Calculated properties

Q: What does PBEsol ΔSCF on r²SCAN geometries give for a Ta atom (bonded to 5 N at 2.13 to 2.26 Å; in the electrode's outer plane) in a stack of amorphous HfO2 between TaN(001) electrodes (remark: atoms' shifts narrowly missed their lab check; one small model of the interface)?
A: The shift in Ta 4f core-electron binding energy (CEBE) on going from TaF5 gas (vacuum-level zero) to the solid (Fermi-level zero) is -11.56 eV, the Ta 4f core-level shift relative to the mean binding energy inside the electrode is -0.23 eV, the initial-state Ta 4f binding-energy shift with respect to the average line position in the electrode interior is -0.34 eV and the screening part of the Ta 4f XPS chemical shift, measured from the mean peak position inside the electrode is 0.11 eV.